{"compound": "C_i point defect near the SiO2-on-Si3N4 interface", "system": "1.3 Å into the amorphous SiO2 from interface 2, bonded to 1 N + 1 O + 1 Si at charge +2, bonded to 1 O + 2 Si at charge -2", "method": "r²SCAN", "remark": "one site in one model; the defect moves or rebonds away from this site; the same calculation in HSE06 missed its lab check", "trap energy ET − EV for the 0/-1 transition, with respect to the a-Si3N4 valence band [eV]": 1.86}